{"compound": "adsorbate-free Cu(111)", "system": "Ga atom (bonded to 3 F, and to Cu of the surface) of intact adsorbed GaF3, surface coverage 1.14 nm⁻²", "method": "RPBE ΔSCF on r²SCAN+rVV10 geometries", "remark": "its lab check passed, but had no case like this; its calibration, in a metal, may not carry over", "core-level Ga 2p3/2 binding energy (from the Fermi level, calibrated to one measured line) [eV]": 1116.21}
{"compound": "hydroxylated w-ZnO(0001) with a bridging OH coverage of 5.6 nm⁻²", "system": "Ga atom (in CH4GaO; bonded to O and C, and to 2 O of the surface) of the adsorbed product of the step O-GaMe2* + H2O → O-GaMe(OH)* + CH4 (earlier: GaMe3 binds at O-H and loses Me as CH4), surface coverage 0.92 nm⁻²", "method": "HSE06 ΔSCF on r²SCAN+rVV10 geometries", "remark": "its lab check passed, but had no case like this; the slab has an unscreened polarization field; the slab's own field lowers the top's lines by roughly 0.2 eV against the substrate's; its calibration, in a metal, may not carry over; the product may have lower forms", "core-level Ga 2p3/2 binding energy (from the vacuum level of the adsorbate-free surface, calibrated to one measured line) [eV]": 1120.32}
{"compound": "bare (10-10) face of GaN", "system": "surface Ga atom (bonded to H and 3 N; 0.1 Å above the adsorbate-free surface's top heavy atom) beside reacted SiH3(NiPr2) (split into C6H16NSi (on Ga and N) and H (on Ga)), surface coverage 1.01 nm⁻²", "method": "r²SCAN ΔSCF on r²SCAN+rVV10 geometries", "remark": "its lab check passed, but had no case like this; its calibration, in a metal, may not carry over; other products may be lower", "core-level Ga 2p3/2 binding energy (from the vacuum level of the adsorbate-free surface, calibrated to one measured line) [eV]": 1122.04}
{"compound": "clean amorphous Al2O3 surface", "system": "Ga atom (bonded to 2 C, and to O of the surface) of intact adsorbed GaMe3, surface coverage 0.90 nm⁻²", "method": "PBEsol ΔSCF on r²SCAN+rVV10 geometries", "remark": "its lab check passed, but had no case like this; one small patch, and a learned potential made the glass; partly dissociated, with a bond stretched by over 18%; its calibration, in a metal, may not carry over; at best metastable, as a reacted form is lower", "core-level Ga 2p3/2 binding energy (from the vacuum level of the adsorbate-free surface, calibrated to one measured line) [eV]": 1123.12}
{"compound": "a-InGaZnO4 functionalized with OH at 6.9 groups/nm²", "system": "surface Ga atom (bonded to 3 O, and to O of the adsorbate; 1.5 Å below the adsorbate-free surface's top heavy atom) beside the adsorbed product of the step O-Ta(NtBu)(NEt2)2* + H2O → O-Ta(NtBu)(NEt2)(OH)* + HNEt2 (earlier: Ta(NtBu)(NEt2)3 binds at O-H and loses NEt2 as HNEt2), surface coverage 0.86 nm⁻²", "method": "HSE06 ΔSCF on r²SCAN+rVV10 geometries", "remark": "its lab check passed, but had no case like this; one small patch, and a learned potential made the glass; the surface is metastable, as it has a lower form; its calibration, in a metal, may not carry over; the product may have lower forms", "core-level Ga 2p3/2 binding energy (from the vacuum level of the adsorbate-free surface, calibrated to one measured line) [eV]": 1122.41}
{"compound": "hydroxylated m-ZrO2(-111) at a bridging OH coverage of 4.5 nm⁻²", "system": "Ga atom (in C2H6Ga; bonded to 2 C, and to 2 O of the surface) of the adsorbed product of the step O-H* + GaMe3 → O-GaMe2* + CH4, surface coverage 0.75 nm⁻²", "method": "r²SCAN ΔSCF on r²SCAN+rVV10 geometries", "remark": "its lab check passed, but had no case like this; its calibration, in a metal, may not carry over; the product may have lower forms", "core-level Ga 2p3/2 binding energy (from the vacuum level of the adsorbate-free surface, calibrated to one measured line) [eV]": 1121.30}
{"compound": "hydroxyl-covered β-Ga2O3(010) slab with 5.8 terminal and 5.8 bridging OH per nm² of surface", "system": "surface Ga atom (bonded to 5 O, and to Cl of the adsorbate; 1.8 Å below the adsorbate-free surface's top heavy atom) beside reacted SiMe3Cl (split into C3H9Si (on O) and Cl (on Ga)), surface coverage 0.73 nm⁻²", "method": "r²SCAN ΔSCF on r²SCAN+rVV10 geometries", "remark": "its lab check passed, but had no case like this; its calibration, in a metal, may not carry over; other products may be lower", "core-level Ga 2p3/2 binding energy (from the vacuum level of the adsorbate-free surface, calibrated to one measured line) [eV]": 1122.52}
{"compound": "α-quartz SiO2(10-10) surface with vicinal silanols at 7.6 per square nanometre", "system": "Ga atom (bonded to 3 C, and to O of the surface) of intact adsorbed GaMe3, surface coverage 0.76 nm⁻²", "method": "r²SCAN ΔSCF on r²SCAN+rVV10 geometries", "remark": "its lab check passed, but had no case like this; its calibration, in a metal, may not carry over", "core-level Ga 2p3/2 binding energy (from the vacuum level of the adsorbate-free surface, calibrated to one measured line) [eV]": 1122.03}